DFT results

| formula | case | functional | remark | result |
|---|---|---|---|---|
| hydroxylated m-ZrO2(-111) slab with 4.5 bridge-bonded OH per nm² of surface | C atom (bonded to 3 H and C; one of 2 alike) of intact adsorbed acetylacetone (enol), coverage 0.75 per nm² | PBEsol ΔSCF on r2SCAN+rVV10 geometries | not checked against measurements; at best metastable, as a reacted form is lower; a bond of the surface opens | C 1s binding energy shift referenced to gas-phase 2,4-pentanedione (C bonded to 3 H and C), mean over 2 such atoms -1.30 eV |
| am-SiO2 with a surface OH concentration of 4.1 per nm² | C atom (bonded to 3 H and N; one of 8 alike) of intact adsorbed Zr(NMe2)4, coverage 0.69 per nm² | HSE06 ΔSCF on r2SCAN+rVV10 geometries | not checked against measurements; one small patch, and a learned potential made the glass; the surface is metastable, as it has a lower form; at best metastable, as a reacted form is lower | shift in C 1s binding energy from C bonded to 3 H and N in gas-phase Zr(NMe2)4 (mean over 8 atoms) -0.15 eV |
| (2×2)-O/Ru(0001) (0.25 ML, hcp hollow) | C atom (bonded to 3 H and N; one of 8 alike) of intact adsorbed Ti(NMe2)4, coverage 0.99 per nm² | PBEsol ΔSCF on r2SCAN+rVV10 geometries | not checked against measurements | core-level C 1s binding-energy shift (relative to C bonded to 3 H and N in gaseous Ti(NMe2)4, a mean over 8 such atoms, after adding the adsorbate-free surface's work function) -0.36 eV |
| clean (111) surface of iridium | C atom (bonded to 3 H and C; one of 9 alike) of intact adsorbed Ta(NtBu)(NEt2)3, coverage 0.63 per nm² | RPBE ΔSCF on r2SCAN+rVV10 geometries | not checked against measurements; a charge-transfer final state, so the main line may lie higher | core-level C 1s binding-energy shift (relative to C bonded to 3 H and C in gaseous Ta(NtBu)(NEt2)3, a mean over 9 such atoms, after adding the adsorbate-free surface's work function) 0.26 eV |
| pristine monoclinic HfO2(001) | C atom (in C5HF6O2; bonded to H and 2 C) of reacted hexafluoroacetylacetone (enol) (split into C5HF6O2 (on Hf and O) and H (on O)), coverage 0.95 per nm² | r2SCAN ΔSCF on r2SCAN+rVV10 geometries | not checked against measurements; the surface is metastable, as it has a lower form; other products may be lower | C 1s XPS chemical shift with respect to gaseous hfacH (C bonded to H and 2 C) -2.29 eV; initial-state part of the C 1s shift (relative to C bonded to H and 2 C in gaseous Hhfac) -0.86 eV; final-state (screening) part of the C 1s shift (relative to C bonded to H and 2 C in gaseous Hhfac) -1.43 eV |
| clean β-Ga2O3(010) slab | C atom (in CHO2; bonded to H and 2 O) of reacted HCOOH (split into CHO2 (on Ga) and H (on O)), coverage 0.73 per nm² | PBEsol ΔSCF on r2SCAN+rVV10 geometries | not checked against measurements; the surface is metastable, as it has a lower form; other products may be lower; less sure, as electrons probably drifted into a level that the hole pulls down | C 1s XPS chemical shift with respect to C bound to H and 2 O in gas-phase HCOOH -0.75 eV |
| clean (100) surface of copper | C atom (in C2H6Al; bonded to 3 H and Al, and to Cu of the surface) of the adsorbed product of the step AlMe3 → AlMe2* + Me*, coverage 0.99 per nm² | RPBE ΔSCF on r2SCAN+rVV10 geometries | not checked against measurements; the product may have lower forms | ΔBE(C 1s) vs. C bonded to 3 H and Al in AlMe3(g) (adsorbate-free surface work function added) -1.65 eV |
| OH-terminated bixbyite In2O3(111) with a bridging OH density of 3.4 nm⁻² | C atom (in C4H10Ga; bonded to 2 H, C and Ga; C-C 1.53 Å, C-Ga 1.98 Å) of the adsorbed product of the step O-H* + GaEt3 → O-GaEt2* + C2H6, coverage 0.56 per nm² | HSE06 ΔSCF on r2SCAN+rVV10 geometries | not checked against measurements; the product may have lower forms | C 1s CLS relative to C bonded to 2 H, C and Ga in gas-phase TEGa -1.21 eV |
| clean β-Si3N4(0001) slab | C atom (bonded to 3 H and Si; C-Si 1.86 Å) of intact adsorbed SiMe3(NHSiMe3), coverage 0.67 per nm² | r2SCAN ΔSCF on r2SCAN+rVV10 geometries | not checked against measurements; the surface is metastable, as it has a lower form; at best metastable, as a reacted form is lower | core-level C 1s binding-energy shift (relative to C bonded to 3 H and Si in gaseous SiMe3(NHSiMe3)) -0.04 eV; initial-state part of the C 1s shift (relative to C bonded to 3 H and Si in gaseous SiMe3(NHSiMe3)) 1.10 eV; final-state (screening) part of the C 1s shift (relative to C bonded to 3 H and Si in gaseous SiMe3(NHSiMe3)) -1.14 eV |
| GaAs(100)-(2×2), ending in As dimers with one H each | C atom (in C5H16NSi, which has no bond to the surface; bonded to 3 H and N; one of 2 alike) of reacted SiMe3(NMe2) (turned into C5H16NSi (with H from the slab, with no bond to the surface)), coverage 0.78 per nm² | HSE06 ΔSCF on r2SCAN+rVV10 geometries | not checked against measurements; other products may be lower | C 1s core-electron binding energy (CEBE) relative to that of C with 3 H and one N as bonded neighbours in the free Me3SiNMe2 molecule 0.65 eV |
| pristine am-InGaZnO4 surface | C atom (in C2H6N; bonded to 3 H and N; one of 2 alike) of reacted ZrCp(NMe2)3 (split into C9H17N2Zr (on O and Zn) and C2H6N (on Ga)), coverage 0.86 per nm² | HSE06 ΔSCF on r2SCAN+rVV10 geometries | not checked against measurements; one small patch, and a learned potential made the glass; other products may be lower | shift in C 1s binding energy from that of C bonded to 3 H and N in tris(dimethylamido)cyclopentadienylzirconium vapour 0.37 eV |
| AlN(0001) with 0.75 ML OH and 0.25 ML H2O together capping every top Al atom | C atom (bonded to 3 H and N; one of 8 alike) of intact adsorbed Hf(NMe2)4, coverage 1.00 per nm² | HSE06 ΔSCF on r2SCAN+rVV10 geometries | not checked against measurements; the slab has an unscreened polarization field; the surface is metastable, as it has a lower form; at best metastable, as a reacted form is lower | C 1s binding-energy shift relative to gas-phase Hf(NMe2)4 (C bonded to 3 H and N), averaged over 8 atoms of this kind -0.63 eV |
| silicon (100) surface (2×1) whose dimers each carry one hydrogen atom and one OH group, with all the groups on the same side of the row | C atom (in C11H24N3Zr; bonded to 3 H and N; C-N 1.45 Å; one of 2 alike) of reacted ZrCp(NMe2)3 (turned into C11H24N3Zr (with H from the slab, on O)), coverage 0.85 per nm² | HSE06 ΔSCF on r2SCAN+rVV10 geometries | not checked against measurements; the surface is metastable, as it has a lower form; other products may be lower | shift in C 1s binding energy from that of C bonded to 3 H and N in tris(dimethylamido)cyclopentadienylzirconium vapour -1.45 eV |
| model 2 of the polar SiO2/4H-SiC interfaces | C atom (bonded to 1 H at 1.09 Å, 1 C at 1.68 Å and 2 Si at 1.86 Å; 0.5 Å from the defect's centre; 0.1 Å into the amorphous SiO2 from the interface at the Si face (0001) of 4H-SiC) at a C dangling bond (backed by three Si, a C adatom over a second-layer C) with added H (charge +2; 0.5 Å into the amorphous SiO2 from the interface at the Si face (0001) of 4H-SiC) in a stack | PBEsol ΔSCF on HSE06 geometries | atoms' shifts narrowly missed their lab check; one small model of the interface; the defect has rebonded away from its first site; a final state kept from drawing electrons into an empty level | C 1s BE shift vs. the same atom without the defect 2.19 eV; initial-state part of the defect-induced C 1s BE shift (same atom, with vs. without the defect) 2.03 eV; C 1s ΔBE, final-state part (with defect minus without, same atom) 0.16 eV |
| α-Al2O3 (0001) (hydroxylated, bridging OH: 15.3 nm⁻²) | C atom (in a molecule with no bond to the surface; bonded to 3 C and Ru; one of 2 alike) of intact adsorbed tricarbonyl(2,3-dimethylbutadiene)ruthenium, coverage 0.73 per nm² | PBEsol ΔSCF on r2SCAN+rVV10 geometries | not checked against measurements | core-level C 1s binding-energy shift (relative to C bonded to 3 C and Ru in gaseous Ru(dmbd)(CO)3) -1.37 eV |
| clean (0001) surface of cobalt | C atom (in CO; bonded to O, and to Co of the surface) of the adsorbed product of the step CCTBA → CO* + C11H10Co2O5* (CCTBA dissociates at its Co-C bond), coverage 1.19 per nm² | RPBE ΔSCF on r2SCAN+rVV10 geometries | not checked against measurements; the product may have lower forms | core-level C 1s binding-energy shift (relative to C bonded to O and Co in gaseous CCTBA, a mean over 6 such atoms, after adding the adsorbate-free surface's work function) -2.56 eV |
| O/TiN(111) (1 ML in bulk-continuation N sites, 1/3 of the O present as OH) | C atom (in a molecule with no bond to the surface; bonded to 3 H and O) of intact adsorbed MeOH, coverage 1.08 per nm² | r2SCAN ΔSCF on r2SCAN+rVV10 geometries | not checked against measurements; an idealized termination; the hole is probably overscreened in this small cell; a charge-transfer final state, so the main line may lie higher | core-level C 1s binding-energy shift (relative to C bonded to 3 H and O in gaseous MeOH, after adding the adsorbate-free surface's work function) -1.52 eV; final-state (screening) part of the C 1s shift (relative to C bonded to 3 H and O in gaseous MeOH, after adding the adsorbate-free surface's work function) -1.46 eV |
| clean Cu2O(111) | C atom (in C4H10AlO; bonded to H, O and 2 C) of reacted AlMe2(OiPr) (split into C4H10AlO (on Cu and O) and CH3 (on O)), coverage 0.81 per nm² | r2SCAN ΔSCF on r2SCAN+rVV10 geometries | not checked against measurements; another termination may be more stable; the surface is metastable, as it has a lower form; includes a rearrangement of the slab; other products may be lower | E_B(C 1s) − E_B(C 1s of C bonded to H, O and 2 C in gaseous AlMe2(OiPr)) -0.08 eV; initial-state part of the C 1s shift (relative to C bonded to H, O and 2 C in gaseous AlMe2(OiPr)) 1.33 eV; final-state (screening) contribution to the C 1s core-level binding-energy shift relative to C bonded to H, O and 2 C in gaseous AlMe2(OiPr) -1.41 eV |
| clean InAs(110) | C atom (in C2H6In; bonded to 3 H and In; one of 2 alike) of the adsorbed product of the step InMe3 → InMe2* + Me*, coverage 0.64 per nm² | r2SCAN ΔSCF on r2SCAN+rVV10 geometries | not checked against measurements; the product may have lower forms | shift in carbon 1s binding energy from that of carbon bonded to 3 H and In in trimethylindium vapour -0.83 eV; C 1s ΔE_i, initial-state part, relative to C bonded to 3 H and In in gaseous TMIn 1.04 eV; final-state effect in the C 1s core-level binding energy shift with respect to C coordinated to 3 H and In in gas-phase TMIn -1.87 eV |
| bare InP(110) | C atom (bonded to H and 2 C; one of 3 alike) of intact adsorbed pyridine, coverage 0.68 per nm² | PBEsol ΔSCF on r2SCAN+rVV10 geometries | not checked against measurements; less sure, as electrons probably drifted into a level that the hole pulls down | shift in C 1s binding energy relative to C with H and 2 C neighbours in gas-phase pyridine, averaged over 3 such atoms -0.51 eV |
| hydroxyl-covered anatase TiO2(001) with a terminal OH density of 4.7 × 10¹⁴ cm⁻² | C atom (bonded to 3 H and Si; one of 3 alike) of intact adsorbed trimethyl(pyrrolidino)silane, coverage 0.78 per nm² | PBEsol ΔSCF on r2SCAN+rVV10 geometries | not checked against measurements; the real surface's full reconstruction is left out; at best metastable, as a reacted form is lower | core-level C 1s binding-energy shift (relative to C bonded to 3 H and Si in gaseous SiMe3(NC4H8)) -0.26 eV |
| germanium (100) surface (2×1) whose dimers each carry one hydrogen atom and one OH group, with all the groups on the same side of the row | C atom (in C6H18N3Sn; bonded to 3 H and N; one of 6 alike) of the adsorbed product of the step O-H* + Sn(NMe2)4 → O-Sn(NMe2)3* + HNMe2, coverage 0.78 per nm² | r2SCAN ΔSCF on r2SCAN+rVV10 geometries | not checked against measurements; the product may have lower forms | C 1s XPS peak shift in binding energy, referenced to the C site bonded to 3 H and N in the gas-phase TDMASn precursor -0.66 eV; initial-state contribution to the C 1s core-level shift relative to C bonded to 3 H and N in gas-phase Sn(NMe2)4 0.58 eV; relaxation contribution to the C 1s BE shift relative to C bonded to 3 H and N in the free Sn(NMe2)4 molecule -1.24 eV |
| bare Pt(111) | C atom (bonded to H, O and 2 C) of intact adsorbed iPrOH, coverage 0.94 per nm² | RPBE ΔSCF on r2SCAN+rVV10 geometries | not checked against measurements | core-level C 1s binding-energy shift (relative to C bonded to H, O and 2 C in gaseous iPrOH, after adding the adsorbate-free surface's work function) -0.93 eV |
| wurtzite ZnO(10-10) bearing 11.9 F per nm² after fluorination | C atom (bonded to O and 2 C; one of 2 alike) of intact adsorbed acetylacetone (enol), coverage 0.75 per nm² | PBEsol ΔSCF on r2SCAN+rVV10 geometries | not checked against measurements; the surface is metastable, as it has a lower form; at best metastable, as a reacted form is lower; a bond of the surface opens; less sure, as electrons probably drifted into a level that the hole pulls down | C 1s CLS relative to the C bonded to O and 2 C in gas-phase acetylacetone (Hacac), with C–O bond 1.25 Å and C–C bonds 1.43 to 1.50 Å 0.81 eV |
| clean GaN(10-10) | C atom (bonded to 3 H and C; one of 2 alike) of intact adsorbed acetylacetone (enol), coverage 1.01 per nm² | r2SCAN ΔSCF on r2SCAN+rVV10 geometries | not checked against measurements; at best metastable, as a reacted form is lower | C 1s binding energy shift referenced to gas-phase 2,4-pentanedione (C bonded to 3 H and C), mean over 2 such atoms -1.50 eV; initial-state part of the C 1s shift (relative to C bonded to 3 H and C in gaseous Hacac, a mean over 2 such atoms) 0.05 eV; final-state (screening) part of the C 1s shift (relative to C bonded to 3 H and C in gaseous Hacac, a mean over 2 such atoms) -1.55 eV |
| pristine hexagonal La2O3(0001) | C atom (bonded to H and 2 C, and to La of the surface) of intact adsorbed hexafluoroacetylacetone (enol), coverage 0.83 per nm² | PBEsol ΔSCF on r2SCAN+rVV10 geometries | not checked against measurements; a little less sure, as it converged slowly | C 1s XPS chemical shift with respect to gaseous hfacH (C bonded to H and 2 C) -2.81 eV |
| 4H-silicon carbide | defect pair of an As-on-Si substitution and a S-on-C substitution, 4H polytype, charge +1, on the Si site with 4 C at 1.89 to 1.90 Å and the C site with 4 Si at 1.88 to 1.90 Å, atom: C with 3 Si at 1.86 to 1.92 Å and 1 As at 1.92 Å, 1.9 Å from the defect | PBEsol ΔSCF on r2SCAN geometries | such values missed their lab check | C 1s binding energy shift with respect to the corresponding site in the pristine bulk 0.59 eV; ΔE_B(C 1s) relative to the perfect-crystal C site average 0.62 eV |
| bare RuAl(110) | C atom (bonded to 3 C and Ru; C-C 1.41 to 1.49 Å, C-Ru 2.28 Å) of intact adsorbed (2,4-dimethylpentadienyl)(ethylcyclopentadienyl)ruthenium, coverage 1.00 per nm² | r2SCAN ΔSCF on r2SCAN+rVV10 geometries | not checked against measurements; partly dissociated, with a bond stretched by over 18% | core-level C 1s binding-energy shift (relative to C bonded to 3 C and Ru in gaseous Ru(EtCp)(dmpd), 1.42, 1.43, 1.50 and 2.23 Å from its heavy neighbours, after adding the adsorbate-free surface's work function) -0.63 eV; initial-state part of the C 1s shift (relative to C bonded to 3 C and Ru in gaseous Ru(EtCp)(dmpd), 1.42, 1.43, 1.50 and 2.23 Å from its heavy neighbours, after adding the adsorbate-free surface's work function) 1.69 eV; final-state (screening) part of the C 1s shift (relative to C bonded to 3 C and Ru in gaseous Ru(EtCp)(dmpd), 1.42, 1.43, 1.50 and 2.23 Å from its heavy neighbours, after adding the adsorbate-free surface's work function) -2.32 eV |
| half-monolayer (2×1) phase of O in triply coordinated sites on W(110) | C atom (in CH3O; bonded to 3 H and O) of the adsorbed product of the step MeOH → OMe* + H* (MeOH dissociates at a bond to H), coverage 0.88 per nm² | RPBE ΔSCF on r2SCAN+rVV10 geometries | not checked against measurements; the product may have lower forms | core-level C 1s binding-energy shift (relative to C bonded to 3 H and O in gaseous MeOH, after adding the adsorbate-free surface's work function) -1.47 eV |